PET-MAD-S 1.6 (machine-learned potential) run on TiNb2Cu (space group P4mm) finished: average volume per atom = 16.1 Å^3/atom
HSE06+D3(BJ) run on trigonal TaW3S5Se3 (space group #156), Mo(W) center (site 1 of 3), 1 in 9 finished: average DOS within approximately ±0.4 eV of the Fermi level = 0.153 states/eV per atom
r²SCAN run on triclinic BiSb7O14 (space group #1) finished: ΔEf = -1.48 eV atom⁻¹
r²SCAN+D3(BJ)-ATM run on Ti5GeSb2 (space group I4/mcm), (101) surface, 4.6 Å film finished: vacuum work function = 4.26 eV
revTPSS run on Pb4SSe2Te (space group R3m), (11-20) surface, 10.8 Å film (remark: doubtful: it includes the strain energy of another functional's geometry) finished: specific surface energy = 0.42 J m⁻²
r²SCAN+D3(BJ) run on rhombohedral YZrP2 (space group #166), (10-10) facet, 6.6 Å film finished: specific surface energy = 2.26 J m⁻²
r²SCAN run on Si (space group Ia-3), Co substituting for Si, 1 in 64 (remark: doubtful) finished: ΔE_sub = 1.04 eV
AM05 run on tetragonal Sr2MgIn2 (space group #127), Sn(In) center, 1 in 12 (remark: doubtful: it includes the strain energy of another functional's geometry) finished: ΔE_sub = -0.57 eV
MACE-MPA-0 (machine-learned potential) run on hexagonal Ga2S3 (space group P61), Ti substituting for Ga (site 1 of 2), 1 in 12 finished: ΔE_sub = -1.25 eV
HISS run on SrCa2Mg9 (space group R-3m) finished: average DOS within approximately ±0.4 eV of the Fermi level = 0.487 states/eV per atom
PBEsol run on tetragonal Ti2NbCN2 (space group #107), (1 0 0) facet, 9.1 Å film finished: average DOS within approximately ±0.2 eV of the Fermi level = 0.416 states/eV per atom
BEEF-vdW run on Bi2Te3-type In2Te3, Si(Te) center (6-fold site), 1 in 21 finished: average DOS within approximately ±0.4 eV of the Fermi level = 0.526 states/eV per atom